Relaxed structures from a DFT study of these cases:
- O on C's site with added H near the interface of nitrided SiO2 on the polar faces of 4H-SiC
- O on C's site near the interface of nitrided SiO2 on the polar faces of 4H-SiC

They can include metastable forms and reference structures, such as a clean host or a free molecule. Learned potentials proposed many of the starting structures, and made any amorphous part.

A periodic cell (C82H4N13O63Si122, charge +1), relaxed in r2SCAN:
284
Lattice="11.0972 0 0 -0.4268 11.089 0 -0.4669 -0.38 26.8402" pbc="T T T"
C 7.992 0.699 0.546
C 2.033 2.054 0.716
C 3.295 7.285 0.69
C 0.217 7.943 0.684
C 10.136 2.936 0.797
C 6.349 6.51 0.752
N 5.014 1.372 0.926
C 1.223 5.052 0.863
N 8.384 8.782 0.888
N 5.415 9.562 0.867
N 2.459 10.245 0.943
N 10.552 10.966 0.9
N 7.104 3.601 0.974
N 4.202 4.278 0.973
N 9.259 5.818 1.007
Si 9.737 1.131 1.305
Si 5.037 7.848 1.275
Si 2.003 8.546 1.328
Si 10.055 9.284 1.292
Si 7.113 10.004 1.25
Si 1.585 0.319 1.358
Si 6.689 1.897 1.352
Si 3.766 2.582 1.358
Si 0.771 3.326 1.424
Si 8.786 4.13 1.43
Si 5.851 4.771 1.432
Si 2.953 5.51 1.42
Si 8.058 7.071 1.399
Si 4.148 10.753 1.359
Si -0.149 6.244 1.462
C 9.694 1.128 3.216
C 6.72 1.85 3.246
C 5.005 7.767 3.196
C 2.003 8.491 3.23
C 10.137 9.233 3.212
C 7.14 10.024 3.186
C 1.588 0.372 3.252
C 3.723 2.584 3.259
C 0.754 3.327 3.294
C 8.842 4.082 3.301
C 5.867 4.821 3.301
C 2.892 5.557 3.292
C -0.109 6.281 3.317
C 7.991 7.051 3.277
C 4.152 10.727 3.251
Si 8.849 10.481 3.843
Si 6.287 0.133 3.876
Si 3.297 0.862 3.889
Si 0.31 1.598 3.883
Si 8.418 2.346 3.887
Si 5.436 3.083 3.895
Si 2.464 3.821 3.906
Si 10.558 4.555 3.92
Si 7.568 5.323 3.917
Si 4.595 6.056 3.896
Si 1.602 6.78 3.901
Si 9.701 7.533 3.901
Si 6.712 8.292 3.852
Si 3.721 8.999 3.858
Si 0.733 9.732 3.871
C 6.286 0.129 5.786
C 3.301 0.864 5.79
C 0.313 1.599 5.783
C 8.424 2.344 5.786
C 5.443 3.085 5.789
C 2.459 3.823 5.793
C 10.562 4.563 5.805
C 7.571 5.319 5.802
C 4.595 6.055 5.787
C 1.601 6.783 5.798
C 9.703 7.532 5.794
C 6.712 8.277 5.765
C 3.725 8.995 5.773
C 0.74 9.729 5.778
C 8.85 10.473 5.758
Si 1.594 0.362 6.399
Si 9.701 1.103 6.392
Si 6.718 1.852 6.411
Si 3.738 2.591 6.405
Si 0.749 3.327 6.403
Si 8.845 4.078 6.401
Si 5.866 4.816 6.411
Si 2.891 5.55 6.396
Si -0.114 6.3 6.405
Si 7.994 7.045 6.41
Si 5.014 7.776 6.399
Si 2.022 8.505 6.413
Si 10.131 9.252 6.409
Si 7.142 9.991 6.4
Si 4.15 10.719 6.409
C 1.597 0.356 8.295
C 9.701 1.1 8.279
C 6.716 1.855 8.308
C 3.742 2.591 8.292
C 0.749 3.331 8.293
C 8.841 4.085 8.28
C 5.864 4.813 8.307
C 2.896 5.544 8.277
C -0.116 6.308 8.293
C 8.001 7.042 8.312
C 5.021 7.769 8.294
C 2.026 8.499 8.327
C 10.137 9.256 8.318
C 7.142 9.988 8.304
C 4.146 10.715 8.321
Si -0.108 -0.106 8.941
Si 7.996 0.625 8.931
Si 5.008 1.357 8.935
Si 2.044 2.074 8.893
Si 10.104 2.836 8.864
Si 7.145 3.585 8.931
Si 4.162 4.313 8.934
Si 1.183 5.091 8.877
Si 9.283 5.801 8.927
Si 6.296 6.537 8.931
Si 3.325 7.254 8.911
Si 8.429 8.769 8.943
Si 5.436 9.486 8.936
Si 0.311 8.019 8.951
Si 2.437 10.224 8.961
C 10.093 2.841 10.719
C 1.187 5.113 10.742
C 7.991 0.633 10.835
C 4.995 1.353 10.836
C 2.047 2.066 10.766
C 7.152 3.59 10.834
C 9.292 5.804 10.836
C 6.308 6.532 10.836
C 3.337 7.227 10.806
C 8.438 8.783 10.848
C 5.425 9.474 10.845
C -0.109 -0.085 10.856
C 4.168 4.307 10.851
C 0.312 8.024 10.905
C 2.417 10.202 10.928
Si 0.735 3.346 11.151
Si 9.702 1.159 11.442
Si 6.701 1.868 11.444
Si 8.876 4.069 11.441
Si 8.016 7.05 11.441
Si 2.056 8.416 11.393
Si 1.566 0.411 11.541
Si 3.713 2.587 11.466
Si 5.882 4.812 11.476
Si 2.874 5.51 11.47
Si -0.104 6.276 11.48
Si 5.028 7.733 11.47
Si 10.134 9.306 11.507
Si 7.127 10.001 11.455
Si 4.148 10.718 11.458
C 0.715 3.415 12.875
O 2.365 8.003 13.119
C 9.693 1.214 13.345
C 6.661 1.879 13.317
C 8.029 7.072 13.309
C 7.078 10.02 13.346
C 4.075 10.678 13.348
C 3.691 2.598 13.376
C 8.904 4.08 13.369
C 5.918 4.823 13.394
C 2.864 5.444 13.435
C -0.094 6.329 13.432
C 5.019 7.696 13.413
C 10.075 9.38 13.425
C 1.503 0.606 13.547
H 1.646 9.459 13.785
Si 0.294 1.964 13.905
Si 8.378 2.385 13.942
Si 2.215 3.716 13.895
Si -0.376 4.452 13.912
Si 7.663 5.347 13.928
Si 3.739 8.921 13.875
Si 6.218 0.155 13.961
Si 3.291 0.9 14.029
Si 5.415 3.124 14.002
Si 9.689 7.637 13.988
Si 6.73 8.267 13.98
Si 8.747 10.599 13.953
Si 4.582 5.937 14.068
Si 1.613 6.615 14.079
Si 0.494 10.085 14.277
C 0.72 3.378 15.205
O 3.287 8.923 15.412
O 7.915 5.459 15.548
H 6.716 8.264 15.461
O 3.616 0.958 15.648
O 8.353 2.208 15.581
O 8.531 10.761 15.596
N 6.271 0.407 15.702
O 4.553 5.683 15.709
N 9.462 7.793 15.695
N 5.357 3.103 15.762
N 1.568 6.878 15.815
N 0.584 9.562 15.954
Si 7.891 0.771 16.217
Si 5.032 1.468 16.314
H 0.702 3.345 16.294
Si 1.989 8.527 16.298
Si 8.952 6.323 16.438
O 10.338 5.463 16.677
Si 5.006 4.495 16.755
Si 10.351 8.805 16.782
Si 0.576 6.283 17.166
O 6.118 5.171 17.731
O 0.02 7.713 17.725
O 7.888 0.876 17.791
O 3.899 3.935 17.84
O 8.225 6.758 17.777
O 2.574 8.521 17.778
O 4.88 1.519 17.926
O 9.585 9.627 17.939
O 1.153 5.674 18.571
Si 6.872 6.344 18.55
O 5.975 7.683 18.694
O 0.297 0.568 18.765
Si 3.967 2.594 18.771
O 2.48 1.995 18.955
Si 7.604 0.426 19.312
Si 2.473 8.873 19.349
Si 9.969 10.473 19.266
O 6.054 10.339 19.353
O 2.104 10.44 19.434
Si 1.703 0.735 19.565
Si 5.547 8.835 19.756
O 9.018 -0.096 19.859
O 7.432 5.806 19.955
Si 0.684 6.378 20.015
O 3.954 8.755 19.959
O 7.347 1.786 20.137
O 10.144 6.206 20.103
O 1.433 7.839 20.051
O 4.593 2.81 20.231
O -0.408 9.799 20.584
Si 8.808 5.525 20.767
O 8.919 3.898 20.89
O 1.345 0.889 21.149
O 6.207 8.432 21.165
Si 7.888 2.728 21.357
O 1.202 5.664 21.376
Si 5.111 2.622 21.751
Si 0.183 10.686 21.84
O 6.52 3.41 21.918
O 5.438 1.081 22.158
O 8.582 6.168 22.221
O 7.583 10.41 22.156
O 8.613 1.829 22.495
Si 6.589 9.2 22.522
O 10.505 0.05 22.791
O 3.962 3.112 22.756
O 1.26 9.93 22.785
Si 8.945 0.324 23
Si 1.296 5.787 22.987
O 5.297 9.817 23.262
O 2.352 6.923 23.434
Si 5.272 0.249 23.539
O 1.823 4.376 23.543
Si 7.73 6.615 23.501
O 7.322 8.164 23.477
O 6.403 5.701 23.664
O -0.098 6.133 23.72
O 3.71 0.242 23.866
Si 3.174 3.666 24.041
Si 2.034 10.364 24.151
O 8.598 0.004 24.566
O 4.594 7.317 24.691
O 6.127 0.88 24.785
O 4.196 4.683 24.776
Si 5.299 5.859 24.824
O 8.641 6.532 24.814
Si 2.997 7.526 24.781
O 2.575 9.061 24.914
O 1.503 0.127 25.128
O 2.641 2.541 25.076
Si 10.133 6.049 25.087
O -0.055 2.151 25.207
O 8.27 2.367 25.349
Si 7.593 0.869 25.512
O 9.992 4.466 25.455
Si 1.422 1.649 25.68
Si 9.736 2.909 25.816
O 2.53 6.707 26.113
O -0.278 7.139 26.115
O 6.134 5.855 26.203
H 0.798 4.677 26.613

A periodic cell (C82H4N13O63Si122, charge +1), relaxed in r2SCAN:
284
Lattice="11.0972 0 0 -0.4268 11.089 0 -0.4669 -0.38 26.8402" pbc="T T T"
C 7.995 0.713 0.543
C 2.033 2.073 0.718
C 3.292 7.301 0.708
C 0.213 7.966 0.704
C 10.136 2.953 0.8
C 6.35 6.528 0.765
N 5.014 1.391 0.926
C 1.223 5.074 0.868
N 8.385 8.8 0.893
N 5.415 9.579 0.87
N 2.458 10.264 0.948
N 10.552 10.985 0.902
N 7.104 3.623 0.976
N 4.202 4.299 0.978
N 9.26 5.84 1.015
Si 9.736 1.149 1.306
Si 6.691 1.916 1.346
Si 5.037 7.866 1.282
Si 2.002 8.566 1.338
Si 10.054 9.304 1.302
Si 7.113 10.021 1.252
Si 1.585 0.339 1.36
Si 3.766 2.603 1.359
Si 0.771 3.347 1.424
Si 8.786 4.15 1.431
Si 5.851 4.791 1.439
Si 2.952 5.528 1.431
Si 8.059 7.091 1.407
Si 4.148 10.772 1.359
Si -0.148 6.265 1.474
C 9.693 1.147 3.214
C 6.721 1.87 3.241
C 5.004 7.786 3.202
C 2.002 8.511 3.237
C 10.135 9.254 3.217
C 7.14 10.041 3.187
C 1.587 0.392 3.252
C 3.723 2.606 3.26
C 0.755 3.349 3.295
C 8.842 4.103 3.302
C 5.866 4.841 3.307
C 2.892 5.577 3.301
C -0.109 6.301 3.326
C 7.991 7.071 3.285
C 4.153 10.747 3.25
Si 8.848 10.501 3.844
Si 6.29 0.154 3.87
Si 3.298 0.884 3.885
Si 0.309 1.62 3.879
Si 8.418 2.367 3.885
Si 5.437 3.102 3.895
Si 2.463 3.842 3.911
Si 10.558 4.575 3.923
Si 7.567 5.342 3.921
Si 4.593 6.076 3.904
Si 1.602 6.8 3.909
Si 9.701 7.552 3.907
Si 6.71 8.311 3.859
Si 3.722 9.019 3.86
Si 0.732 9.753 3.872
C 6.294 0.152 5.774
C 3.304 0.888 5.782
C 0.31 1.624 5.774
C 8.426 2.366 5.783
C 5.445 3.106 5.787
C 2.459 3.849 5.801
C 10.561 4.585 5.807
C 7.57 5.337 5.806
C 4.591 6.075 5.797
C 1.6 6.805 5.804
C 9.701 7.55 5.799
C 6.707 8.294 5.774
C 3.725 9.017 5.773
C 0.739 9.751 5.774
C 8.851 10.492 5.756
Si 1.592 0.389 6.38
Si 9.703 1.124 6.385
Si 6.723 1.873 6.405
Si 3.741 2.614 6.402
Si 0.747 3.35 6.403
Si 8.846 4.098 6.403
Si 5.864 4.835 6.415
Si 2.888 5.577 6.413
Si -0.115 6.319 6.411
Si 7.992 7.061 6.414
Si 5.006 7.796 6.412
Si 2.021 8.528 6.411
Si 10.131 9.27 6.406
Si 7.143 10.011 6.396
Si 4.161 10.746 6.391
C 1.594 0.389 8.261
C 9.705 1.116 8.271
C 6.726 1.877 8.3
C 3.748 2.62 8.287
C 0.748 3.353 8.292
C 8.843 4.104 8.283
C 5.861 4.833 8.31
C 2.889 5.578 8.305
C -0.115 6.325 8.3
C 7.997 7.055 8.315
C 5.003 7.788 8.316
C 2.022 8.533 8.323
C 10.136 9.27 8.312
C 7.145 10.005 8.297
C 4.166 10.747 8.288
Si -0.101 -0.092 8.922
Si 8.002 0.64 8.924
Si 5.019 1.385 8.919
Si 2.048 2.097 8.874
Si 10.105 2.849 8.862
Si 7.146 3.606 8.928
Si 4.158 4.342 8.945
Si 1.176 5.106 8.896
Si 9.285 5.818 8.937
Si 6.288 6.555 8.937
Si 0.311 8.037 8.948
Si 8.426 8.781 8.934
Si 5.438 9.51 8.929
Si 2.455 10.277 8.9
Si 3.298 7.294 8.952
C 2.059 2.085 10.741
C 10.095 2.84 10.716
C -0.092 -0.091 10.838
C 8.003 0.638 10.828
C 5.018 1.386 10.82
C 7.152 3.609 10.828
C 1.177 5.108 10.766
C 6.289 6.55 10.836
C 8.432 8.781 10.835
C 5.432 9.494 10.836
C 2.458 10.295 10.795
C 4.154 4.344 10.861
C 9.299 5.814 10.851
C 3.274 7.295 10.901
C 0.317 8.036 10.901
Si 0.738 3.334 11.151
Si 9.72 1.146 11.432
Si 6.722 1.884 11.435
Si 8.877 4.069 11.437
Si 8.005 7.049 11.441
Si 2.021 8.599 11.366
Si 7.139 10.004 11.448
Si 4.175 10.754 11.431
Si 1.604 0.42 11.476
Si 3.723 2.605 11.451
Si 5.875 4.827 11.476
Si 2.84 5.535 11.518
Si -0.088 6.272 11.52
Si 5.006 7.758 11.47
Si 10.128 9.288 11.472
C 0.734 3.292 12.877
O 2.092 9.021 13.086
C 9.733 1.148 13.335
C 6.7 1.882 13.306
C 8.002 7.046 13.31
C 7.129 9.994 13.34
C 4.179 10.727 13.341
C 3.714 2.568 13.36
C 8.895 4.03 13.361
C 5.907 4.825 13.39
C 4.934 7.709 13.382
C 10.154 9.276 13.386
C 1.603 0.424 13.512
C 2.843 5.386 13.455
C -0.125 6.193 13.486
Si 6.292 0.169 13.949
Si 0.349 1.818 13.908
Si 8.412 2.341 13.93
Si 2.232 3.642 13.88
Si -0.396 4.324 13.899
Si 7.656 5.315 13.933
Si 3.744 9.033 13.877
Si 3.361 0.877 14.014
Si 5.436 3.119 13.994
Si 9.693 7.539 13.986
Si 6.696 8.255 13.971
Si 8.821 10.535 13.955
Si 4.548 5.931 14.065
Si 0.712 9.789 14.06
H 1.993 7.646 14.226
Si 1.525 6.326 14.357
C 0.737 3.264 15.202
O 3.399 8.812 15.435
H 6.674 8.245 15.451
O 3.661 0.944 15.635
O 8.408 2.176 15.567
O 7.903 5.428 15.552
O 8.568 10.72 15.585
N 6.319 0.404 15.69
O 4.57 5.689 15.707
N 9.498 7.71 15.691
N 0.784 9.201 15.711
N 5.378 3.102 15.752
N 1.619 6.454 16.086
Si 7.942 0.743 16.205
Si 2.13 8.166 16.248
Si 5.075 1.46 16.303
H 0.726 3.232 16.292
Si 8.922 6.282 16.477
Si 5.004 4.489 16.75
Si -0.585 8.676 16.697
O 10.236 5.352 16.828
Si 0.514 6.085 17.348
O 7.927 0.862 17.778
O 3.889 3.909 17.817
O 6.098 5.157 17.751
O 8.141 6.811 17.757
O 0.019 7.594 17.752
O 2.623 8.306 17.764
O 9.911 9.708 17.773
O 4.92 1.516 17.913
Si 6.817 6.361 18.562
Si 3.973 2.568 18.747
O 5.869 7.666 18.707
O 1.057 5.521 18.765
O 0.188 0.704 18.907
O 2.497 1.939 18.908
O 1.944 10.357 19.173
Si 10.006 10.438 19.218
Si 7.605 0.333 19.267
Si 2.42 8.812 19.28
O 5.958 10.349 19.281
Si 1.692 0.703 19.527
Si 5.467 8.857 19.737
O 8.512 10.654 19.712
O 7.399 5.847 19.97
O 3.874 8.827 19.973
O 7.451 1.672 20.148
Si 0.63 6.362 20.12
O 1.408 7.805 20.063
O 4.576 2.784 20.218
O 10.088 6.26 20.179
O -0.385 9.789 20.564
O 8.896 3.886 20.823
Si 8.764 5.516 20.78
O 1.516 0.776 21.148
O 6.169 8.491 21.135
Si 7.907 2.697 21.328
O 1.155 5.661 21.471
Si 5.098 2.619 21.74
Si 0.223 10.651 21.827
O 6.526 3.381 21.855
O 7.601 10.438 22.146
O 5.415 1.082 22.164
O 8.556 6.069 22.27
O 8.635 1.857 22.509
Si 6.601 9.224 22.494
O 10.532 0.093 22.729
O 3.969 3.152 22.752
O 1.233 9.875 22.831
Si 8.973 0.344 22.991
Si 1.279 5.795 23.068
O 5.322 9.823 23.272
O 7.343 8.161 23.41
Si 5.27 0.246 23.544
Si 7.713 6.606 23.514
O 2.35 6.931 23.474
O 1.813 4.384 23.615
O 6.376 5.709 23.68
O -0.115 6.163 23.775
O 3.706 0.219 23.869
Si 3.181 3.67 24.057
Si 2.024 10.354 24.173
O 8.627 0.02 24.558
O 4.592 7.33 24.732
O 6.136 0.882 24.781
O 4.194 4.685 24.806
O 8.608 6.561 24.841
Si 2.995 7.538 24.816
Si 5.288 5.867 24.85
O 2.572 9.07 24.962
O 1.492 0.136 25.133
O 2.666 2.521 25.074
Si 10.098 6.073 25.125
O -0.046 2.183 25.209
O 8.274 2.374 25.349
Si 7.605 0.873 25.504
O 9.964 4.486 25.473
Si 1.426 1.661 25.681
Si 9.735 2.924 25.82
O 2.519 6.709 26.137
O -0.298 7.164 26.14
O 6.138 5.862 26.219
H 0.799 4.705 26.618

A periodic cell (C82H4N13O63Si122, charge +1), relaxed in r2SCAN:
284
Lattice="11.0972 0 0 -0.4268 11.089 0 -0.4669 -0.38 26.8402" pbc="T T T"
C 7.995 0.709 0.547
C 2.034 2.069 0.72
C 3.293 7.295 0.707
C 0.214 7.961 0.701
C 10.137 2.949 0.802
C 6.35 6.523 0.765
N 5.015 1.388 0.929
C 1.224 5.069 0.87
N 8.385 8.795 0.894
N 5.415 9.574 0.871
N 2.459 10.26 0.949
N 10.552 10.981 0.904
N 7.105 3.619 0.979
N 4.203 4.294 0.981
N 9.261 5.835 1.015
Si 9.737 1.145 1.309
Si 5.037 7.861 1.283
Si 2.003 8.561 1.338
Si 10.055 9.3 1.302
Si 7.113 10.016 1.254
Si 1.586 0.334 1.363
Si 6.691 1.912 1.351
Si 3.767 2.598 1.363
Si 0.772 3.342 1.428
Si 8.787 4.146 1.435
Si 5.852 4.786 1.444
Si 2.954 5.523 1.433
Si 8.059 7.086 1.408
Si 4.149 10.768 1.362
Si -0.148 6.26 1.474
C 9.694 1.145 3.216
C 6.722 1.867 3.246
C 5.006 7.78 3.203
C 2.004 8.506 3.236
C 10.136 9.25 3.218
C 7.14 10.037 3.188
C 1.589 0.389 3.255
C 3.724 2.602 3.264
C 0.756 3.345 3.299
C 8.843 4.099 3.306
C 5.867 4.836 3.312
C 2.893 5.571 3.303
C -0.108 6.296 3.326
C 7.991 7.066 3.286
C 4.155 10.743 3.252
Si 8.848 10.499 3.844
Si 6.291 0.151 3.874
Si 3.299 0.88 3.889
Si 0.31 1.616 3.884
Si 8.419 2.364 3.89
Si 5.437 3.097 3.901
Si 2.464 3.837 3.917
Si 10.559 4.571 3.927
Si 7.568 5.337 3.926
Si 4.595 6.07 3.909
Si 1.603 6.794 3.91
Si 9.702 7.547 3.907
Si 6.711 8.306 3.859
Si 3.725 9.015 3.859
Si 0.734 9.749 3.872
C 6.295 0.151 5.779
C 3.306 0.884 5.787
C 0.312 1.62 5.78
C 8.426 2.364 5.788
C 5.445 3.101 5.796
C 2.46 3.842 5.807
C 10.562 4.579 5.811
C 7.57 5.332 5.812
C 4.593 6.068 5.804
C 1.603 6.798 5.804
C 9.703 7.546 5.798
C 6.708 8.291 5.774
C 3.731 9.014 5.769
C 0.742 9.748 5.773
C 8.849 10.495 5.753
Si 1.595 0.386 6.386
Si 9.703 1.125 6.391
Si 6.724 1.872 6.415
Si 3.741 2.609 6.414
Si 0.748 3.345 6.412
Si 8.848 4.093 6.412
Si 5.866 4.828 6.426
Si 2.888 5.569 6.42
Si -0.112 6.313 6.412
Si 7.993 7.058 6.414
Si 5.008 7.79 6.412
Si 2.029 8.524 6.402
Si 10.129 9.272 6.395
Si 7.144 10.009 6.396
Si 4.163 10.742 6.393
C 1.6 0.386 8.272
C 9.705 1.124 8.279
C 6.729 1.878 8.313
C 3.748 2.613 8.303
C 0.749 3.348 8.301
C 8.848 4.1 8.293
C 5.863 4.823 8.325
C 2.887 5.566 8.312
C -0.112 6.323 8.302
C 7.996 7.052 8.312
C 5.004 7.78 8.316
C 2.034 8.528 8.303
C 10.129 9.279 8.289
C 7.144 10.004 8.296
C 4.17 10.742 8.292
Si -0.102 -0.088 8.914
Si 8.004 0.638 8.929
Si 5.023 1.378 8.929
Si 2.045 2.098 8.896
Si 10.114 2.854 8.887
Si 1.175 5.094 8.911
Si 9.282 5.816 8.935
Si 6.289 6.548 8.939
Si 3.298 7.28 8.947
Si 0.314 8.057 8.906
Si 8.426 8.78 8.925
Si 5.439 9.501 8.928
Si 2.461 10.263 8.9
Si 7.158 3.606 8.955
Si 4.158 4.335 8.963
C 10.108 2.848 10.75
C -0.093 -0.08 10.823
C 8.007 0.633 10.832
C 5.029 1.372 10.831
C 2.054 2.084 10.771
C 1.159 5.1 10.793
C 9.292 5.82 10.846
C 6.288 6.538 10.837
C 0.317 8.082 10.809
C 8.427 8.78 10.826
C 5.433 9.477 10.833
C 2.471 10.266 10.804
C 7.178 3.613 10.868
C 4.15 4.333 10.886
C 3.274 7.266 10.896
Si 0.733 3.335 11.246
Si 2.028 8.564 11.346
Si 9.721 1.149 11.437
Si -0.103 6.339 11.433
Si 7.997 7.05 11.437
Si 10.119 9.31 11.443
Si 7.134 9.999 11.445
Si 4.183 10.733 11.434
Si 1.615 0.388 11.457
Si 6.735 1.882 11.45
Si 3.732 2.587 11.461
Si 8.921 4.086 11.499
Si 5.876 4.82 11.498
Si 5.004 7.737 11.465
Si 2.82 5.514 11.554
C 0.764 3.205 12.983
H 0.576 7.652 13.059
O 2.091 8.787 13.145
C 9.733 1.152 13.335
C 6.725 1.876 13.322
C 0.003 6.772 13.263
C 7.979 7.054 13.309
C 7.11 9.986 13.336
C 4.174 10.673 13.344
C 1.652 0.313 13.438
C 3.753 2.518 13.364
C 5.896 4.818 13.413
C 4.932 7.675 13.372
C 10.097 9.367 13.368
C 8.986 4.071 13.456
C 2.765 5.384 13.514
Si 3.724 8.961 13.85
Si 0.405 1.648 13.899
Si 2.278 3.53 13.941
Si 9.621 7.664 13.948
Si 8.785 10.572 13.94
Si 6.287 0.152 13.952
Si 3.374 0.822 14.004
Si 8.444 2.361 13.952
Si 5.454 3.101 14.006
Si 7.666 5.323 13.96
Si 6.668 8.247 13.965
Si 0.691 9.755 14.043
Si 4.498 5.918 14.094
Si -0.224 4.061 14.308
Si 1.148 5.893 14.397
C 0.857 2.787 15.326
H 6.643 8.247 15.446
O 3.345 8.665 15.381
O 3.655 0.894 15.629
O 8.408 2.176 15.589
O 7.842 5.469 15.582
O 8.549 10.722 15.578
N 6.309 0.393 15.693
O 4.542 5.676 15.736
N 9.467 7.739 15.671
N 0.757 9.217 15.694
N 5.363 3.084 15.766
N 1.503 6.527 15.986
Si 7.929 0.74 16.211
Si 2.074 8.17 16.246
Si 5.057 1.438 16.305
H 0.911 2.629 16.401
Si 8.877 6.326 16.476
Si -0.625 8.713 16.681
Si 4.998 4.475 16.764
O 10.182 5.379 16.845
Si 0.464 6.132 17.322
O -0.025 7.634 17.745
O 7.911 0.849 17.784
O 3.888 3.897 17.836
O 6.095 5.15 17.762
O 8.108 6.863 17.761
O 2.583 8.287 17.753
O 9.896 9.755 17.757
O 4.892 1.489 17.914
Si 6.798 6.366 18.568
O 1.055 5.561 18.718
O 5.829 7.652 18.727
Si 3.962 2.55 18.754
O 0.158 0.727 18.933
O 2.477 1.941 18.915
O 1.905 10.358 19.14
Si 9.987 10.45 19.222
Si 7.586 0.322 19.272
Si 2.388 8.817 19.268
O 5.937 10.341 19.287
Si 1.671 0.705 19.531
Si 5.436 8.855 19.746
O 8.49 10.638 19.719
O 7.397 5.848 19.966
O 3.84 8.843 19.96
Si 0.624 6.359 20.104
O 1.383 7.811 20.058
O 7.436 1.662 20.15
O 4.571 2.752 20.224
O 10.086 6.24 20.164
O -0.398 9.789 20.56
O 8.886 3.875 20.817
Si 8.759 5.505 20.775
O 1.519 0.76 21.153
O 6.124 8.491 21.151
Si 7.898 2.687 21.328
O 1.158 5.658 21.452
Si 5.095 2.599 21.745
Si 0.214 10.64 21.83
O 6.518 3.37 21.857
O 7.589 10.426 22.149
O 5.419 1.065 22.175
O 8.558 6.058 22.265
O 8.628 1.846 22.506
Si 6.586 9.215 22.504
O 10.521 0.082 22.728
O 3.965 3.133 22.753
O 1.222 9.864 22.835
Si 8.962 0.334 22.992
Si 1.279 5.787 23.053
O 5.322 9.815 23.304
O 7.339 8.145 23.402
Si 7.714 6.593 23.511
O 2.349 6.921 23.467
Si 5.265 0.239 23.561
O 1.813 4.375 23.596
O 6.379 5.695 23.681
O -0.113 6.153 23.766
O 3.698 0.211 23.872
Si 3.177 3.661 24.054
Si 2.017 10.344 24.176
O 8.615 0.013 24.559
O 4.591 7.319 24.723
O 6.128 0.885 24.795
O 4.19 4.677 24.799
Si 5.287 5.857 24.849
O 8.613 6.554 24.835
Si 2.994 7.526 24.811
O 2.568 9.058 24.959
O 1.488 0.128 25.137
O 2.659 2.517 25.073
Si 10.103 6.066 25.12
O -0.049 2.173 25.211
O 8.274 2.369 25.351
Si 7.601 0.87 25.51
O 9.969 4.48 25.471
Si 1.423 1.653 25.685
Si 9.735 2.919 25.823
O 2.523 6.698 26.135
O -0.296 7.158 26.136
O 6.134 5.854 26.219
H 0.801 4.698 26.62
